DFT results

Within DFT (r2SCAN), the (10-10) surface of Ti$_3$Hf$_3$GeSi$_2$ (space group #189) (12.1 Å slab) is found to have a density of states within about 0.2 eV of the Fermi level of 0.815 states/eV per atom.
Within hybrid DFT (HSE06), a neutral missing N atom (VN) in Mo$_3$NbC$_2$N$_2$ (space group #187) (32-atom supercell, referenced to the pure elements) (remark: doubtful: it includes the strain energy of another functional's geometry) is found to have a defect formation energy of 3.03 eV.
Within hybrid DFT (HSE06), the (100) surface of Ga$_2$ZnTi$_5$ (space group #139) (7.9 Å slab) is found to have a density of states within about 0.2 eV of the Fermi level of 0.665 states/eV per atom.
A neutral Pt-on-Ti antisite (PtTi) (site 2 of 2) in PtTi$_3$Se$_6$ (space group #148) (30-atom supercell, referenced to the pure elements) was studied in DFT (r2SCAN), where its defect formation energy equals 3.41 eV.